compound & case & functional & remark & result \\
\hline
Si/Ti-terminated C54-TiSi$_{2}$(131) with one Si atom 4.6 Å below the surface replaced by Nb & crystal axes a, b, c in order of increasing length & BEEF-vdW on rescaled rev-vdW-DF2 geometries & the same calculation in rev-vdW-DF2 missed its lab check on pure metals & substitution energy (Nb taken from solid Nb, Si returned to solid Si) 1.48 eV \\
Sc in place of one Ni atom 5.0 Å below the Ni/Si-terminated NiSi(010) surface & axes b < a < c & BEEF-vdW on rescaled rev-vdW-DF2 geometries & the same calculation in rev-vdW-DF2 missed its lab check on pure metals & substitution energy (Sc taken from solid Sc, Ni returned to ferromagnetic solid Ni) 1.84 eV \\
H_Zr defect 4.6 Å beneath the Si-terminated (021) surface of ZrSi$_{2}$ & axes c < a < b, H sits at the side of the vacancy, whose formation is included & rev-vdW-DF2 & this method missed its lab check on pure metals & substitution energy (H taken from gaseous ½ H2, Zr returned to solid Zr) 4.47 eV \\
single Ir dopant replacing a host atom 0.3 Å under the Ru(10-11) surface & - & rev-vdW-DF2 & this method missed its lab check on pure metals & substitution energy (Ir taken from solid Ir, Ru returned to solid Ru) -0.40 eV; segregation energy (from the like site 4.4 Å deep, negative if this site is favored) -0.17 eV \\
single I_Si defect in the first atomic layer of TiSi(210) (Si/Ti termination) & setting with a > c > b, off-site relaxation of I & BEEF-vdW on rescaled rev-vdW-DF2 geometries & the same calculation in rev-vdW-DF2 missed its lab check on pure metals & substitution energy (I taken from gaseous HI minus ½ H2, Si returned to solid Si) -0.59 eV; segregation energy (from the like site 5.0 Å deep, negative if this site is favored) -4.72 eV \\
Zr-for-N substitution at one site 0.8 Å below the N-terminated epsilon-TaN(10-11) surface & structural relaxation displaces zirconium from the site & RPBE on rescaled rev-vdW-DF2 geometries & the same calculation in rev-vdW-DF2 missed its lab check on pure metals & substitution energy (Zr taken from solid Zr, N returned to gaseous NH3 minus 3/2 H2) 1.48 eV \\
Mg substituting for one Si atom in the outermost layer of the Mo/Si-terminated tetragonal MoSi$_{2}$(110) surface & - & BEEF-vdW on rescaled rev-vdW-DF2 geometries & the same calculation in rev-vdW-DF2 missed its lab check on pure metals & substitution energy (Mg taken from solid Mg, Si returned to solid Si) 0.16 eV; segregation energy (from the like site 4.5 Å deep, negative if this site is favored) -1.37 eV \\